Relaxed structures from a DFT study of interstitial Ge at the 30° Shockley partial in Si (Fd-3m)

They can include metastable forms and reference structures, such as a clean host or a free molecule. Learned potentials proposed many of the starting structures, and made any amorphous part.

The defect in the dipole's cell (GeSi576, charge +1), relaxed in r2SCAN:
577
Lattice="20.5541 -18.8822 0.9265 19.5229 18.8822 -0.7957 0 0 15.3992" pbc="T T T"
Si 11.987 6.641 -0.264
Si 12.001 9.018 -0.301
Si 27.565 9.828 -0.274
Si 25.377 6.681 -0.193
Si 25.359 9.029 -0.192
Si 14.241 9.797 -0.182
Si 16.547 3.529 -0.089
Si 16.498 5.885 -0.148
Si 23.168 5.888 -0.138
Si 18.723 6.666 -0.126
Si 18.707 9.023 -0.131
Si 20.93 9.807 -0.135
Si 14.278 12.162 -0.144
Si 20.942 12.165 -0.097
Si 16.516 12.947 -0.091
Si 23.159 12.954 -0.132
Si 23.198 15.31 -0.059
Si 16.599 15.306 0.007
Si 18.828 16.106 0.006
Si 12.374 -0.411 0.137
Si 14.547 0.387 0.063
Si 25.725 -2.737 0.245
Si 12.419 -2.777 0.262
Si 28.093 -6.672 0.416
Si 10.287 -6.033 0.432
Si 10.281 -3.725 0.434
Si 8.047 -6.723 0.551
Si 30.379 -6.012 0.596
Si 5.879 -2.769 0.67
Si 30.671 -3.722 0.814
Si 5.952 -0.388 0.848
Si 3.787 0.413 0.945
Si 32.824 -2.815 1.073
Si 39.552 -0.406 1.078
Si 37.358 0.395 1.135
Si 4.063 2.767 1.167
Si 6.33 3.531 1.244
Si 32.851 -0.426 1.323
Si 6.376 5.894 1.322
Si 33.116 3.603 1.432
Si 33.132 5.943 1.475
Si 8.626 6.642 1.525
Si 30.912 2.853 1.622
Si 28.7 6.715 1.59
Si 28.686 9.054 1.62
Si 10.904 9.774 1.632
Si 9.182 -0.622 1.714
Si 10.946 2.695 1.681
Si 26.546 3.542 1.746
Si 13.136 5.874 1.689
Si 26.502 5.897 1.713
Si 24.25 9.806 1.742
Si 28.866 -0.406 1.842
Si 24.346 2.746 1.826
Si 13.171 3.513 1.762
Si 19.839 5.882 1.806
Si 15.367 6.66 1.765
Si 22.055 6.667 1.789
Si 15.363 9.02 1.756
Si 22.036 9.02 1.786
Si 17.593 9.805 1.794
Si 17.617 12.164 1.836
Si 24.252 12.155 1.775
Si 19.843 12.954 1.84
Si 24.472 0.391 1.904
Si 17.674 2.743 1.857
Si 19.891 3.527 1.855
Si 19.906 15.311 1.927
Si 22.124 16.112 1.892
Si 15.59 -0.401 2.036
Si 22.266 -0.399 1.954
Si 11.242 0.369 2.034
Si 17.795 0.39 1.993
Si 17.961 -16.117 2.101
Si 20.186 -15.32 2.082
Si 20.165 -3.536 2.105
Si 15.719 -2.755 2.122
Si 22.379 -2.752 2.106
Si 20.239 -12.962 2.154
Si 15.82 -12.161 2.204
Si 22.469 -12.178 2.169
Si 15.82 -9.811 2.228
Si 22.487 -9.818 2.196
Si 18.035 -9.028 2.192
Si 24.721 -9.04 2.243
Si 18.012 -6.675 2.176
Si 24.71 -6.677 2.217
Si 13.568 -5.906 2.239
Si 20.229 -5.891 2.165
Si 13.522 -3.553 2.188
Si 26.935 -3.534 2.177
Si 30.912 0.591 2.243
Si 11.386 -9.066 2.342
Si 26.945 -5.894 2.303
Si 9.167 -2.881 2.325
Si 29.177 -2.727 2.295
Si 29.208 -9.861 2.414
Si 11.373 -6.727 2.367
Si 31.501 -6.752 2.547
Si 6.941 -5.951 2.495
Si 6.96 -3.614 2.547
Si 33.744 -5.948 2.722
Si 7.255 0.368 2.697
Si 33.935 -3.598 2.931
Si 36.137 -2.783 2.911
Si 2.718 -0.401 2.864
Si 0.526 0.402 2.922
Si 36.309 -0.417 3.07
Si 34.141 0.383 3.153
Si 7.475 2.707 3.153
Si 34.204 2.763 3.312
Si 32.026 6.714 3.417
Si 9.745 3.43 3.539
Si 29.795 3.704 3.509
Si 9.753 5.819 3.485
Si 29.787 6.016 3.523
Si 11.995 6.62 3.602
Si 25.389 6.678 3.645
Si 12.012 8.988 3.577
Si 27.579 9.814 3.571
Si 27.71 0.377 3.749
Si 14.312 2.735 3.728
Si 27.656 2.753 3.662
Si 23.229 3.53 3.75
Si 16.492 5.88 3.705
Si 23.179 5.885 3.707
Si 18.716 6.665 3.725
Si 18.706 9.022 3.721
Si 25.366 9.029 3.651
Si 14.246 9.786 3.684
Si 20.928 9.81 3.715
Si 14.279 12.15 3.729
Si 23.166 12.96 3.715
Si 21.021 2.743 3.785
Si 16.537 3.523 3.762
Si 20.947 12.168 3.754
Si 16.516 12.942 3.774
Si 23.22 15.316 3.791
Si 18.949 -0.396 3.906
Si 25.53 -0.403 3.868
Si 14.431 0.385 3.943
Si 21.154 0.39 3.876
Si 16.625 15.299 3.902
Si 18.839 16.105 3.885
Si 21.275 -16.113 4.003
Si 16.886 -15.314 4.05
Si 23.516 -15.319 4.024
Si 16.84 -3.541 4.046
Si 23.533 -3.541 4.04
Si 19.046 -2.751 4.017
Si 12.219 -0.428 4.043
Si 16.918 -12.957 4.113
Si 23.576 -12.959 4.098
Si 19.137 -12.172 4.087
Si 19.146 -9.814 4.114
Si 21.37 -9.033 4.117
Si 21.35 -6.675 4.098
Si 16.9 -5.894 4.101
Si 23.577 -5.897 4.124
Si 12.409 -2.774 4.117
Si 25.762 -2.749 4.066
Si 25.818 -12.185 4.163
Si 12.506 -9.836 4.239
Si 25.846 -9.817 4.184
Si 14.711 -9.031 4.162
Si 14.69 -6.681 4.152
Si 28.088 -9.041 4.305
Si 28.102 -6.661 4.256
Si 10.243 -5.913 4.287
Si 10.22 -3.553 4.296
Si 30.373 -3.454 4.299
Si 8.044 -6.722 4.401
Si 30.345 -5.848 4.372
Si 5.921 -2.787 4.516
Si 6.132 -0.425 4.637
Si 32.664 -2.745 4.727
Si 30.94 0.602 4.696
Si 3.924 0.396 4.75
Si 32.995 -0.406 5.042
Si 39.506 -0.405 4.975
Si 37.314 0.401 5.046
Si 4.083 2.76 5.007
Si 6.345 3.523 5.078
Si 6.385 5.891 5.163
Si 30.931 2.859 5.346
Si 33.132 3.611 5.25
Si 33.138 5.949 5.32
Si 8.631 6.647 5.369
Si 10.919 2.679 5.547
Si 28.694 6.725 5.481
Si 28.685 9.061 5.49
Si 10.879 9.838 5.45
Si 28.978 -0.363 5.629
Si 13.158 3.49 5.624
Si 26.539 3.545 5.585
Si 13.13 5.854 5.554
Si 26.496 5.901 5.562
Si 15.363 6.648 5.622
Si 22.056 6.667 5.63
Si 15.364 9.009 5.615
Si 22.036 9.02 5.632
Si 24.247 9.811 5.582
Si 24.249 12.157 5.625
Si 17.676 2.744 5.7
Si 24.341 2.747 5.679
Si 19.89 3.529 5.697
Si 19.84 5.884 5.651
Si 17.594 9.798 5.65
Si 17.62 12.157 5.692
Si 19.848 12.951 5.693
Si 22.14 16.112 5.744
Si 15.622 -0.402 5.837
Si 22.244 -0.4 5.827
Si 17.816 0.392 5.808
Si 24.442 0.391 5.79
Si 19.921 15.308 5.789
Si 20.184 -15.315 5.942
Si 20.173 -3.536 5.948
Si 22.391 -2.753 5.943
Si 17.959 -16.112 5.965
Si 20.238 -12.957 6.008
Si 15.825 -12.156 6.05
Si 22.467 -12.171 6.022
Si 22.489 -9.811 6.047
Si 18.038 -9.026 6.042
Si 18.012 -6.673 6.029
Si 20.229 -5.891 6.015
Si 13.524 -3.557 6.034
Si 26.923 -3.509 6.038
Si 15.718 -2.756 5.959
Si 11.085 0.348 5.985
Si 15.822 -9.807 6.078
Si 24.722 -9.031 6.095
Si 24.717 -6.667 6.065
Si 13.573 -5.909 6.08
Si 26.952 -5.876 6.144
Si 29.162 -2.687 6.12
Si 11.386 -9.066 6.166
Si 11.376 -6.73 6.166
Si 29.204 -9.852 6.259
Si 31.451 -6.658 6.347
Si 6.936 -5.954 6.349
Si 9.144 -2.871 6.303
Si 6.945 -3.618 6.426
Si 33.698 -5.905 6.556
Si 33.742 -3.536 6.681
Si 36.006 -2.768 6.72
Si 2.784 -0.401 6.666
Si 0.591 0.402 6.739
Si 7.089 0.399 6.651
Si 9.139 -0.619 6.96
Si 36.159 -0.401 6.951
Si 7.447 2.728 7.023
Si 33.95 0.42 7.051
Si 34.157 2.783 7.166
Si 29.844 3.561 7.339
Si 9.745 5.831 7.337
Si 32.028 6.721 7.263
Si 9.731 3.443 7.395
Si 29.825 5.918 7.362
Si 11.983 6.649 7.441
Si 11.991 9.032 7.404
Si 27.565 9.831 7.42
Si 27.65 2.784 7.507
Si 25.368 6.699 7.478
Si 25.355 9.041 7.492
Si 14.233 9.806 7.52
Si 27.834 0.436 7.556
Si 14.33 2.728 7.577
Si 21.006 2.745 7.63
Si 16.548 3.525 7.612
Si 23.213 3.536 7.593
Si 16.502 5.88 7.556
Si 23.166 5.89 7.554
Si 18.725 6.663 7.576
Si 18.712 9.019 7.573
Si 20.933 9.805 7.567
Si 14.255 12.175 7.557
Si 20.946 12.162 7.607
Si 16.497 12.952 7.611
Si 23.163 12.953 7.569
Si 23.209 15.308 7.65
Si 25.624 -0.387 7.692
Si 21.099 0.391 7.725
Si 16.546 15.313 7.712
Si 18.796 16.107 7.712
Si 21.291 -16.112 7.849
Si 12.375 -0.412 7.837
Si 18.899 -0.398 7.761
Si 14.548 0.383 7.763
Si 16.86 -15.317 7.904
Si 23.53 -15.32 7.866
Si 23.582 -12.96 7.943
Si 19.131 -12.173 7.939
Si 21.353 -6.673 7.946
Si 16.826 -3.539 7.89
Si 23.522 -3.531 7.888
Si 19.03 -2.751 7.854
Si 25.75 -2.738 7.918
Si 16.908 -12.959 7.965
Si 25.824 -12.189 8.008
Si 19.145 -9.815 7.964
Si 25.846 -9.819 8.031
Si 14.706 -9.032 8.011
Si 21.37 -9.031 7.967
Si 14.679 -6.683 8.004
Si 16.889 -5.892 7.951
Si 23.58 -5.89 7.971
Si 12.419 -2.778 7.962
Si 12.491 -9.816 8.088
Si 28.089 -6.654 8.104
Si 10.288 -6.033 8.13
Si 10.283 -3.725 8.133
Si 30.327 -3.429 8.128
Si 28.085 -9.036 8.153
Si 8.048 -6.721 8.248
Si 30.321 -5.825 8.227
Si 5.888 -2.769 8.375
Si 32.593 -2.716 8.598
Si 5.955 -0.388 8.55
Si 3.791 0.415 8.648
Si 39.55 -0.407 8.781
Si 37.356 0.394 8.841
Si 4.065 2.769 8.868
Si 6.332 3.534 8.945
Si 32.826 -0.368 8.986
Si 6.376 5.898 9.022
Si 33.114 3.62 9.125
Si 33.132 5.956 9.172
Si 8.625 6.649 9.223
Si 30.898 2.905 9.309
Si 28.695 6.731 9.284
Si 28.686 9.066 9.317
Si 10.871 9.847 9.301
Si 9.185 -0.623 9.415
Si 10.948 2.694 9.38
Si 26.506 3.617 9.398
Si 13.137 5.875 9.386
Si 26.483 5.951 9.387
Si 24.253 9.804 9.439
Si 24.33 2.76 9.514
Si 13.172 3.512 9.461
Si 19.842 5.88 9.506
Si 15.367 6.663 9.464
Si 22.058 6.665 9.487
Si 15.36 9.025 9.452
Si 22.039 9.018 9.485
Si 17.591 9.807 9.493
Si 17.61 12.167 9.532
Si 24.257 12.152 9.474
Si 19.838 12.954 9.538
Si 22.239 -0.393 9.638
Si 28.811 -0.318 9.568
Si 24.437 0.402 9.583
Si 17.676 2.741 9.557
Si 19.892 3.525 9.553
Si 19.894 15.312 9.621
Si 22.117 16.111 9.59
Si 15.592 -0.403 9.736
Si 11.244 0.369 9.735
Si 17.796 0.388 9.691
Si 17.961 -16.117 9.804
Si 20.186 -15.319 9.784
Si 20.145 -3.537 9.785
Si 15.722 -2.756 9.82
Si 22.348 -2.747 9.769
Si 20.239 -12.961 9.854
Si 15.821 -12.154 9.903
Si 22.468 -12.176 9.869
Si 15.82 -9.806 9.927
Si 22.486 -9.816 9.896
Si 18.036 -9.026 9.89
Si 24.719 -9.036 9.943
Si 18.011 -6.674 9.874
Si 24.706 -6.672 9.916
Si 13.57 -5.904 9.938
Si 20.227 -5.891 9.861
Si 13.524 -3.552 9.887
Si 26.882 -3.514 9.894
Si 29.099 -2.652 9.937
Si 30.887 0.65 9.902
Si 11.388 -9.061 10.042
Si 26.936 -5.879 9.995
Si 9.173 -2.882 10.027
Si 29.199 -9.85 10.108
Si 11.374 -6.724 10.066
Si 31.437 -6.646 10.201
Si 6.945 -5.954 10.195
Si 6.967 -3.616 10.249
Si 33.689 -5.908 10.403
Si 7.258 0.369 10.399
Si 33.695 -3.547 10.541
Si 35.981 -2.775 10.574
Si 2.717 -0.403 10.564
Si 0.525 0.401 10.623
Si 36.276 -0.419 10.759
Si 34.114 0.394 10.842
Si 7.477 2.709 10.852
Si 34.191 2.771 11.004
Si 32.028 6.722 11.117
Si 9.747 3.434 11.237
Si 29.781 3.741 11.202
Si 9.753 5.825 11.18
Si 29.784 6.044 11.222
Si 11.998 9.02 11.242
Si 27.573 0.579 11.346
Si 27.597 2.899 11.315
Si 11.99 6.642 11.283
Si 25.386 6.687 11.348
Si 27.582 9.813 11.275
Si 14.315 2.733 11.426
Si 23.226 3.535 11.449
Si 16.494 5.88 11.402
Si 23.178 5.889 11.408
Si 18.72 6.664 11.424
Si 18.707 9.022 11.417
Si 25.365 9.034 11.354
Si 14.235 9.806 11.367
Si 20.93 9.808 11.414
Si 14.258 12.175 11.403
Si 20.948 12.166 11.449
Si 23.169 12.954 11.415
Si 25.473 -0.376 11.55
Si 21.02 2.745 11.485
Si 16.541 3.522 11.462
Si 16.499 12.952 11.461
Si 23.221 15.312 11.485
Si 18.947 -0.396 11.606
Si 14.436 0.384 11.644
Si 21.149 0.391 11.575
Si 16.558 15.312 11.552
Si 18.794 16.107 11.556
Si 21.273 -16.114 11.703
Si 16.877 -15.313 11.747
Si 23.515 -15.319 11.724
Si 16.842 -3.54 11.746
Si 23.448 -3.538 11.71
Si 19.048 -2.75 11.714
Si 25.641 -2.737 11.73
Si 12.223 -0.429 11.744
Si 16.915 -12.957 11.812
Si 23.574 -12.96 11.798
Si 19.134 -12.172 11.786
Si 19.142 -9.815 11.813
Si 21.365 -9.035 11.817
Si 21.343 -6.678 11.797
Si 16.901 -5.892 11.801
Si 23.566 -5.894 11.821
Si 12.415 -2.774 11.819
Si 25.816 -12.186 11.863
Si 12.509 -9.83 11.939
Si 25.84 -9.818 11.884
Si 14.713 -9.027 11.862
Si 14.691 -6.678 11.852
Si 28.081 -6.662 11.95
Si 30.277 -3.44 11.908
Si 28.082 -9.042 12.005
Si 10.245 -5.913 11.989
Si 10.226 -3.553 11.998
Si 8.046 -6.723 12.103
Si 30.307 -5.829 12.095
Si 5.922 -2.788 12.212
Si 6.132 -0.426 12.335
Si 30.901 0.625 12.329
Si 3.924 0.395 12.448
Si 32.597 -2.697 12.527
Si 32.949 -0.372 12.738
Si 39.491 -0.406 12.666
Si 37.295 0.395 12.737
Si 4.083 2.759 12.706
Si 6.346 3.523 12.777
Si 33.12 3.603 12.95
Si 6.386 5.891 12.862
Si 30.91 2.864 13.031
Si 33.134 5.943 13.02
Si 28.808 -0.181 13.137
Si 8.632 6.646 13.067
Si 10.885 9.829 13.139
Si 10.92 2.681 13.245
Si 13.127 5.864 13.238
Si 28.695 6.725 13.191
Si 28.686 9.061 13.197
Si 28.691 -2.471 13.325
Si 13.157 3.497 13.315
Si 26.528 3.571 13.301
Si 26.491 5.918 13.275
Si 15.361 6.655 13.313
Si 22.058 6.666 13.335
Si 15.359 9.017 13.299
Si 22.036 9.019 13.333
Si 17.591 9.802 13.341
Si 24.25 9.803 13.291
Si 24.249 12.151 13.328
Si 17.68 2.744 13.402
Si 24.335 2.757 13.383
Si 19.895 3.528 13.401
Si 19.842 5.883 13.353
Si 17.617 12.162 13.377
Si 19.845 12.952 13.383
Si 22.129 16.111 13.428
Si 15.626 -0.401 13.541
Si 22.234 -0.397 13.531
Si 17.822 0.391 13.514
Si 24.428 0.403 13.495
Si 19.906 15.31 13.459
Si 20.176 -15.32 13.639
Si 17.947 -16.118 13.661
Si 20.232 -12.962 13.707
Si 15.821 -12.159 13.749
Si 22.461 -12.176 13.722
Si 22.481 -9.817 13.747
Si 18.036 -9.028 13.743
Si 18.01 -6.674 13.73
Si 20.227 -5.891 13.717
Si 13.53 -3.556 13.737
Si 26.703 -3.557 13.696
Si 20.163 -3.536 13.655
Si 15.726 -2.755 13.664
Si 22.375 -2.75 13.651
Si 11.086 0.349 13.684
Si 15.82 -9.809 13.778
Si 24.713 -9.04 13.796
Si 24.702 -6.677 13.768
Si 13.575 -5.908 13.782
Si 26.941 -5.904 13.847
Si 11.387 -9.066 13.869
Si 11.377 -6.73 13.869
Si 29.206 -9.853 13.955
Si 31.466 -6.673 14.04
Si 6.936 -5.956 14.05
Si 9.143 -2.871 14.003
Si 6.944 -3.619 14.125
Si 33.713 -5.91 14.258
Si 7.089 0.398 14.349
Si 33.793 -3.55 14.418
Si 36.036 -2.77 14.426
Ge 30.71 -2.184 14.437
Si 2.779 -0.402 14.36
Si 0.584 0.4 14.431
Si 36.147 -0.402 14.647
Si 9.139 -0.619 14.657
Si 7.447 2.727 14.722
Si 33.926 0.399 14.763
Si 34.145 2.766 14.869
Si 9.746 5.829 15.035
Si 32.027 6.713 14.966
Si 9.731 3.442 15.093
Si 29.848 3.534 15.051
Si 29.829 5.898 15.069
Si 27.839 0.415 15.239
Si 27.652 2.764 15.209
Si 14.328 2.734 15.273
Si 21.012 2.743 15.338
Si 23.22 3.534 15.305
Si 25.625 -0.387 15.389
Si 21.11 0.388 15.44
Si 21.287 -16.114 15.544
Si 18.907 -0.398 15.469
Si 16.85 -15.326 15.602
Si 23.527 -15.323 15.563
Si 23.58 -12.963 15.641
Si 19.126 -12.178 15.638
Si 21.35 -6.676 15.648
Si 16.833 -3.538 15.598
Si 23.507 -3.533 15.603
Si 19.04 -2.751 15.569
Si 16.903 -12.966 15.664
Si 25.823 -12.195 15.707
Si 19.142 -9.819 15.664
Si 25.845 -9.827 15.731
Si 14.705 -9.035 15.713
Si 21.366 -9.034 15.669
Si 14.679 -6.685 15.705
Si 16.89 -5.893 15.653
Si 23.576 -5.892 15.677
Si 12.491 -9.822 15.79
Si 28.087 -9.051 15.854
